DFT results

a-Ti0.50Si0.50/Si contact sample 17 with interstitial B in the film (site 1, neighbors: 1 Ti, 6 Si)
functional: r²SCAN
ΔV (doped − undoped): 1.14 Å³
energy remaining after the dopant is removed: -0.00016 eV
absolute value of the volume change that persists after the dopant is removed: 0.019 Å³

antimony replacing silicon at site 4 (surrounded by 1 Ti and 4 Si) in atomic plane 2 of sample 15 of an amorphous Ti0.50Si0.50 contact on silicon
functional: r²SCAN
ΔV (doped − undoped): 9.77 Å³
energy remaining after the dopant is removed: 0.0014 eV
absolute value of the volume change that persists after the dopant is removed: 0.084 Å³

sulfur atom replacing silicon at film site 6, with 7 titanium and 2 silicon neighbours, in wide sample 3 of an amorphous Ti0.50Si0.50 contact to silicon
functional: r²SCAN
ΔV (doped − undoped): 2.87 Å³
energy remaining after the dopant is removed: 0.0016 eV
absolute value of the volume change that persists after the dopant is removed: 0.074 Å³

substitutional arsenic impurity at the a-Ti0.50(Si,Ge)0.50-on-Si0.5Ge0.5 contact (sample 7, atomic plane 4, Si site 1, first shell of 3 Ge and 1 Si)
functional: r²SCAN
ΔV (doped − undoped): 2.96 Å³
energy remaining after the dopant is removed: 9e-05 eV
absolute value of the volume change that persists after the dopant is removed: 0.046 Å³